Calculated properties

r²SCAN+rVV10 run on WO3 (001)/SbI3 (10-11) stack finished: work of separation = 0.179 J/m², shortest distance across = 2.72 Å, interface dipole = 0.481 eV
PBEsol run on rhombohedral AlLaO3 finished: net moment = 0.00 μB per atom
r²SCAN+rVV10 with HSE06 band edges run on film of Er2O2Se (01-11) on Ho2O2Se (01-11) (remark: 4f levels left out) finished: valence offset (film less substrate) = 0.0382 eV, conduction offset (film less substrate) = 0.0496 eV
r2SCAN run on Ti2NbC3 (space group Pnma) finished: energy of formation = -0.90 eV per atom
r²SCAN+rVV10 run on Pt (110)/NdGaO3 (001) stack finished: shortest distance across = 2.00 Å, interface dipole = 0.144 eV
r²SCAN+rVV10 run on Ru (0001)/Ir (111) stack finished: work of separation = 6.31 J/m², shortest distance across = 2.66 Å, contact potential = -0.512 eV
r²SCAN+rVV10 run on SrSnO3 (010)/MgO (100) stack finished: work of separation = 2.36 J/m², shortest distance across = 2.07 Å, interface dipole = 0.639 eV
r²SCAN+rVV10 run on Ba3As2O8 (0001)/BaPdS2 (110) stack finished: work of separation = 0.476 J/m², shortest distance across = 2.69 Å, interface dipole = -1.56 eV
r²SCAN with HSE06 band edges run on Ge (001) with an Y3Ge5 overlayer finished: electron barrier = 0.395 eV, hole barrier = 0.258 eV
r²SCAN+rVV10 run on Ni (110)/AlSb (110) stack finished: shortest distance across = 2.41 Å, interface dipole = -0.175 eV
r²SCAN+rVV10 run on CoSi2 (110)/tetragonal ZrO2 (100) stack, fit 2 finished: shortest distance across = 1.72 Å, interface dipole = 2.05 eV
r²SCAN+rVV10 with HSE06 band edges run on film of Na2O (111) on LiH (100) finished: valence offset (film less substrate) = -0.931 eV, conduction offset (film less substrate) = -1.30 eV
r²SCAN+rVV10 run on Cu (100)/SiO2 (001) [P4_12_12] stack finished: shortest distance across = 2.00 Å, interface dipole = -2.21 eV
r²SCAN+rVV10 run on P63mc BeO(10-10) on Pm-3m KMgF3(100) finished: work of separation = 0.835 J/m², shortest distance across = 1.61 Å, interface dipole = 0.945 eV
r2SCAN run on Ca in the Al matrix (T = 850 K) finished: free energy of segregation to grain boundaries = -1.03 eV, segregation energy at the deepest site = -1.44 eV, volume added per dissolved atom = 17.4 Å³
r2SCAN run on Ca3Pt on amorphous ZrO2 (remark: a learned potential made the glass; this method failed a lab check: effective work function on HfO₂) finished: effective work function = 3.51 eV
r²SCAN+rVV10 with HSE06 band edges run on film of KMgF3 (110) on Gd2O3 (110) (remark: 4f levels left out) finished: valence offset (film less substrate) = -3.63 eV, conduction offset (film less substrate) = 0.771 eV
r2SCAN run on trigonal Nb2YK2CsO8 (space group No. 164), (0001) facet finished: surface energy = 0.40 J/m²
r²SCAN+rVV10 run on ZnAl2O4 (110)/Ba2CaWO6 (112) stack finished: work of separation = 1.60 J/m², shortest distance across = 1.93 Å, interface dipole = 1.69 eV
DD-r²SCANH with spin-orbit coupling run on orthorhombic In3CdGeN5 (space group No. 20) finished: calculated band gap = 0.94 eV
r²SCAN+rVV10 with HSE06 band edges run on film of SnO (001) on Bi2Al4O9 (010) finished: valence offset (film less substrate) = 2.07 eV, conduction offset (film less substrate) = -1.54 eV
r²SCAN+rVV10 run on Y3Ge4 (001)/SrF2 (111) stack (remark: this method failed a lab check: work of separation) finished: work of separation = 0.753 J/m²
r²SCAN+rVV10 with HSE06 band edges run on SnSe2/WSe2 heterobilayer finished: electron barrier from the lower sheet into the upper = -1.49 eV
r2SCAN run on hexagonal ZrTe (space group No. 187) finished: shear modulus = 58 GPa, Young's modulus = 147 GPa